Computed values

rhombohedral WMnCa₂O₆ (R3) by r2SCAN+U => Mn-site μ_spin magnitude (incl. SOC) 4.13 Bohr magnetons
trigonal ULiNaI₆ (P3̄1c) by r2SCAN+U => U-site μ_spin magnitude (incl. SOC) 1.98 Bohr magnetons
orthorhombic Yb₂LiF₇ (Cmm2) by r2SCAN => Yb-site μ_spin magnitude (incl. SOC) 0.89 Bohr magnetons
monoclinic GaFeSbO₆ (C2/c) by r2SCAN+U => Fe-site μ_spin magnitude (incl. SOC) 4.03 Bohr magnetons, total spin moment M_spin with spin–orbit coupling (SOC) 1.00 μB per formula unit
rhombohedral Mo₃PaCs₂O₁₂ (R3̄m) by r2SCAN => Mo-site μ_spin magnitude (incl. SOC) 0.17 Bohr magnetons, total spin moment M_spin with spin–orbit coupling (SOC) 0.94 μB per formula unit
orthorhombic PuKTeCl₂ (Cmcm) by r2SCAN+rVV10 => Pu-site μ_spin magnitude (incl. SOC) 4.49 Bohr magnetons, total spin moment M_spin with spin–orbit coupling (SOC) 4.85 μB per formula unit
rhombohedral Rh₃NiTl₂F₁₂ (R3̄m) by r2SCAN+U => Ni-site μ_spin magnitude (incl. SOC) 1.74 Bohr magnetons, Rh-site μ_spin magnitude (incl. SOC) 0.24 Bohr magnetons, total spin moment M_spin with spin–orbit coupling (SOC) 0.99 μB per formula unit
orthorhombic FeCuPb₂Sr₂O₆ (Pmc2₁) by r2SCAN+U => Fe-site μ_spin magnitude (incl. SOC) 3.85 Bohr magnetons
rhombohedral Os₂NiBa₄O₁₂ (R3̄m) by r2SCAN+U => Ni-site μ_spin magnitude (incl. SOC) 1.74 Bohr magnetons, Os-site μ_spin magnitude (incl. SOC) 0.40 Bohr magnetons, total spin moment M_spin with spin–orbit coupling (SOC) 3.87 μB per formula unit
tetragonal PtPdCoFe (I4̄m2) by r2SCAN => Fe-site μ_spin magnitude (incl. SOC) 3.37 Bohr magnetons, Co-site μ_spin magnitude (incl. SOC) 2.12 Bohr magnetons, Pd-site μ_spin magnitude (incl. SOC) 0.36 Bohr magnetons, Pt-site μ_spin magnitude (incl. SOC) 0.43 Bohr magnetons, total spin moment M_spin with spin–orbit coupling (SOC) 6.00 μB per formula unit
orthorhombic PtK₂RbO₂ (Pnnm) by r2SCAN => Pt-site μ_spin magnitude (incl. SOC) 0.33 Bohr magnetons, O-site μ_spin magnitude (incl. SOC) 0.17 Bohr magnetons, total spin moment M_spin with spin–orbit coupling (SOC) 0.82 μB per formula unit
tetragonal ZrPaBa₂O₆ (P4/mmm) by r2SCAN => Pa-site μ_spin magnitude (incl. SOC) 0.50 Bohr magnetons, total spin moment M_spin with spin–orbit coupling (SOC) 0.70 μB per formula unit
monoclinic Mn₃Te₂Se₂ (C2/m) by r2SCAN => Mn-site μ_spin magnitude (incl. SOC) 4.01 Bohr magnetons
monoclinic PaGa₂BaBr₈ (P2/m) by r2SCAN+rVV10 => Pa-site μ_spin magnitude (incl. SOC) 0.89 Bohr magnetons, total spin moment M_spin with spin–orbit coupling (SOC) 0.93 μB per formula unit
tetragonal AuRh₂Ti (P4/mmm) by r2SCAN => Rh-site μ_spin magnitude (incl. SOC) 0.23 Bohr magnetons, total spin moment M_spin with spin–orbit coupling (SOC) 0.40 μB per formula unit
cubic PuCaCs₂Cl₆ (Fm3̄m) by r2SCAN+U => Pu-site μ_spin magnitude (incl. SOC) 5.30 Bohr magnetons, total spin moment M_spin with spin–orbit coupling (SOC) 5.86 μB per formula unit
Pb2NiCl6 (P21/c) by r2SCAN+U+rVV10 => Ni-site μ_spin magnitude (incl. SOC) 1.67 Bohr magnetons
monoclinic UK₂Br₄Cl₂ (C2/m) by r2SCAN+U => U-site μ_spin magnitude (incl. SOC) 1.78 Bohr magnetons, total spin moment M_spin with spin–orbit coupling (SOC) 1.90 μB per formula unit
cubic Mn₂MgTe₄ (Fd3̄m) by r2SCAN+rVV10 => Mn-site μ_spin magnitude (incl. SOC) 4.14 Bohr magnetons, total spin moment M_spin with spin–orbit coupling (SOC) 8.05 μB per formula unit
trigonal NpCaCsCl₆ (P3̄1c) by r2SCAN+U => Np-site μ_spin magnitude (incl. SOC) 3.57 Bohr magnetons, total spin moment M_spin with spin–orbit coupling (SOC) 3.88 μB per formula unit
rhombohedral SnCe₃Tl₃S₈ (R3̄m) by r2SCAN+rVV10 => Ce-site μ_spin magnitude (incl. SOC) 0.83 Bohr magnetons, total spin moment M_spin with spin–orbit coupling (SOC) 0.83 μB per formula unit
orthorhombic Co₂ZrHf₂Si₃ (Cmcm) by r2SCAN => Co-site μ_spin magnitude (incl. SOC) 0.71 Bohr magnetons, total spin moment M_spin with spin–orbit coupling (SOC) 1.44 μB per formula unit
monoclinic HfNpNa₂S₄ (P2/m) by r2SCAN => Np-site μ_spin magnitude (incl. SOC) 3.41 Bohr magnetons
orthorhombic UAcCe₂O₈ (Pmmm) by r2SCAN+U => U-site μ_spin magnitude (incl. SOC) 0.79 Bohr magnetons